First-principles data

1. SnCa$_2$Sr$_4$GeTe$_8$ in C2/m: DFT-r2SCAN (remark: doubtful) hole mass (harmonic mean over directions) 1.484 m_e
2. C16H4F6P2Se2 in P-1: rVV10 hole mass (harmonic mean over directions) 2.321 m_e
3. NaF5 in I41/amd: HLE17 (remark: doubtful) hole mass (harmonic mean over directions) 0.635 m_e
4. C$_6$H$_{10}$F$_6$N$_2$Si in P2/c, at a pressure of 2 GPa: r2SCAN+D3(BJ) (remark: doubtful) hole mass (harmonic mean over directions) 4.434 m_e
5. ruthenium tetroxide (RuO$_4$) in C2/c, -1% (100) biaxial strain: vdW-DF (remark: doubtful) hole mass (harmonic mean over directions) 2.503 m_e
6. InAl$_3$Ga$_4$As$_6$Sb$_2$ in Cm, +2.4% strain along [100], no Poisson relaxation: DFT-r2SCAN hole mass (harmonic mean over directions) 0.150 m_e, energy relative to the unstrained cell 5.300 meV/atom, uniaxial stress, positive in tension 2.849 GPa
7. MgMn2NbO6 in P1: DFT-r2SCAN hole mass (harmonic mean over directions) 2.664 m_e, shear modulus (Hill average) 66.46 GPa, Young's modulus (Hill average) 174.7 GPa, largest spin moment on one atom 4.206 μB, Poisson's ratio (Hill average) 0.314, longitudinal speed of sound in a polycrystal 7.067 km/s
8. orthorhombic tin monosulfide in Pnma, +1.6% equibiaxial strain in (001), other strain components zero: LAK hole mass (harmonic mean over directions) 0.699 m_e [experiment: unstrained SnS (orthorhombic, Pnma): hole mass 0.95 m_e (density-of-states)]
9. MoWS$_3$Se, two-dimensional (2D) nanosheet: DFT-PBEsol hole mass (harmonic mean over directions) 0.507 m_e
10. ZnLiNaO$_2$ in P3m1, -3.6% strain along [0001], no Poisson relaxation: DFT-r2SCAN hole mass (harmonic mean over directions) 1.085 m_e, energy relative to the unstrained cell 6.051 meV/atom, uniaxial stress, positive in tension -4.977 GPa
11. Kr in Fm-3m, +3% biaxial strain in the (111) plane, other dimensions held: rVV10 hole mass (harmonic mean over directions) 1.761 m_e, energy relative to the unstrained cell 1.587 meV/atom, mean in-plane stress, positive in tension 0.324 GPa
12. C15H30InN3O3S3 in P-1, at 1.5 GPa: r2SCAN+D4 (remark: doubtful) hole mass (harmonic mean over directions) 5.255 m_e
13. ZrCdSi$_2$O$_7$ in C2, under uniaxial strain of -1.5% in the [100] direction: DFT (LDA) hole mass (harmonic mean over directions) 2.181 m_e
14. InGaAlTe3 in Cm, +2.4% biaxial strain in the (001) plane: r2SCAN+D3(BJ) hole mass (harmonic mean over directions) 0.762 m_e, energy relative to the unstrained cell 5.753 meV/atom, mean in-plane stress, positive in tension 1.118 GPa
15. 4H-silicon carbide in P6$_3$mc: DFT-r2SCAN hole mass (harmonic mean over directions) 0.599 m_e [experiment: hole mass 1 m_e (4H, density-of-states)]
16. copper metasilicate (CuSiO$_3$) in Pmma: r2SCAN+D3(BJ) (remark: not the ground state; doubtful) hole mass (harmonic mean over directions) 2.156 m_e